Compound, Symmetry, Functional, Remark, Magnetization M [Bohr magnetons per atom]
K3SbS3, R3c, PBE, -, 0.0
Pt2CoNb, I4/mmm, r²SCAN, the magnetic order is undecided, 0.0
BeCu3LuS4, Pc, HSE06, -, 0.0
Mo4CP3, P6_3/mmc, r²SCAN, -, 0.0
Pb2Cs2O3, I2_13, PBE, -, 0.0
SnPbF6, R-3, PBE, -, 0.0
WMnCl5, P-6, r2SCAN+U, -, 0.0
PBrCl4, R3m, r2SCAN+D4, -, 0.0
Na2(ClO4)2·H2O, C2/c, r2SCAN+rVV10, -, 0.0
ZrYF7, P2_1/m, PBE, -, 0.0
NiMnY, P6_3/mmc, r²SCAN, -, 1.2
MnCoS2, R3m, r²SCAN, -, 0.0